| crystal | space group | theory | Debye temperature from elastic constants [K] |
|---|---|---|---|
| InAl2As2P | Pm, no. 6 | SevenNet-0+D3(BJ) (machine-learned potential) | 307.1 |
| GaAl2B2As5 | Imm2, no. 44 | PET-OMAD-S (machine-learned potential) | 408.0 |
| Zr2NbPd | P4/mmm, no. 123 | GGA-PBEsol | 288.1 |
| HfTi2WN4 | Pmm2, no. 25 | GGA-PBEsol | 629.1 |
| MgBe3S2Te2 | R3m, no. 160 | GGA-PBEsol | 324.3 |
| WRuIr2 | I4/mmm | GGA-PBEsol | 463.1 |
| Cd5S2Se2Te | Imm2, no. 44 | GGA-PBEsol | 187.5 |
| BaCa2Al | P4/mmm, no. 123 | HSE | 213.1 |
| Ga3BAsSb2P | Pm, no. 6 | PET-OMAD-S (machine-learned potential) | 313.7 |
| BaIn4Bi2 | C2/m, no. 12 | GGA-PBEsol | 143.4 |
| MgAl2SeSTe2 | P1, no. 1 | GGA-PBEsol | 233.9 |
| BaMg3Se4 | P63/mmc, no. 194 | GGA-PBEsol | 304.2 |